Computed values

A neutral Rb<sub>i</sub> center in tetragonal RbMg<sub>2</sub>AsSe (space group #119) (-1% biaxial strain in the (001) plane of the ordered structure, 25-atom supercell, referenced to the pure elements) was studied in AM05 (remark: doubtful: it includes the strain energy of another functional's geometry), where its defect formation energy equals -0.08 eV. Within SCAN, the (11-20) surface of wurtzite AlN (space group P63mc) (9.4 Å film) is found to have an E<sub>vac</sub> − E<sub>VBM</sub> of 6.10 eV. In experiments on AlN (P63mc), the ionisation energy is 9.5 eV (air-exposed epitaxial film, unchanged after sputter and anneal, synchrotron ARUPS). A neutral Mo<sub>W</sub> center (site 1 of 3) in monoclinic ordered W<sub>0.75</sub>Mo<sub>0.25</sub>Ge<sub>0.25</sub>Si<sub>1.75</sub> (space group #8) (36-atom host supercell, chemical potentials taken from the elemental phases) was studied in r²SCAN+rVV10 (remark: doubtful: it includes the strain energy of another functional's geometry), where its defect formation energy equals -0.51 eV. An isolated sheet of rhombohedral Sb<sub>2</sub>Se<sub>2</sub>Te (space group #166) (1 monolayer) was studied in PBE+D3(BJ), where its E<sub>vac</sub> − E<sub>VBM</sub> equals 5.41 eV. Heusler TiRu<sub>2</sub>Al (space group #225) was studied in rev-vdW-DF2 (remark: doubtful), where its DOS near E<sub>F</sub> (about ±0.4 eV) equals 0.734 states/eV per atom. A neutral N vacancy (next to 1 Al and 3 In) in InAlN2 (space group P3m1) (36-atom cell) was studied in r²SCAN (remark: doubtful), where its total spin magnetic moment of the cell equals 0.479 μB and its maximum local spin moment equals 0.024 μB. Within PBE, an isolated sheet of SrHfSe<sub>6</sub> (remark: doubtful) is found to have a work function of 6.05 eV. Within LDA, rhombohedral BiSb<sub>3</sub>Se<sub>6</sub> (space group #160) is found to have a K<sub>0</sub> of 48 GPa. Within PBE, a (100)-oriented surface of orthorhombic titanium orthosilicate (TiSiO<sub>4</sub>) (space group #65) (slab thickness = 6.3 Å) is found to have a calculated bandgap of 3.08 eV. Within LDA, the rhombohedral ordered Sn<sub>0.5</sub>Ge<sub>0.5</sub>Se<sub>0.5</sub>Te<sub>0.5</sub> (11-20) surface (space group #160) (slab thickness = 4.2 Å) is found to have an electron affinity χ of 4.14 eV. monoclinic Hf<sub>2</sub>TiS<sub>6</sub> (space group #12) was studied in PBEsol, where its calculated lowest direct bandgap equals 0.296 eV. Within PBE+D3(BJ), an isolated sheet of monoclinic ordered SnS<sub>1.5</sub>Se<sub>0.5</sub> (space group #12) (1 monolayer) is found to have an E<sub>vac</sub> − E<sub>VBM</sub> of 6.17 eV. A P<sub>S</sub> center (next to 3 Cr and 1 Cu) in thiospinel CuCr<sub>4</sub>FeS<sub>8</sub> (with 12.5% phosphorus) was studied in PBEsol (remark: not the ground state), where its DOS near E<sub>F</sub> (about ±0.4 eV) equals 0.542 states/eV per atom, its spin polarization near the Fermi level equals -6.75 %, its total spin magnetic moment of the cell equals 13.46 μB and its maximum local spin moment equals 2.821 μB. A (001)-oriented surface of tetragonal zirconium monosulfide (ZrS) (space group #129) (slab thickness = 5.4 Å) was studied in LDA, where its DOS near E<sub>F</sub> (about ±0.2 eV) equals 0.684 states/eV per atom. Within PBE, the (11-20) surface of Al3NPAs (space group P3m1) (7.3 Å film) (remark: doubtful: it includes the strain energy of another functional's geometry) is found to have a surface energy of 0.37 J/m2. Within PBE0@PBE, a film, in (0001) orientation, of aluminum(III) oxide (Al<sub>2</sub>O<sub>3</sub>) (t ≈ 9 Å, outermost Al atoms replaced with Ga) is found to have an electron affinity χ of 1.59 eV.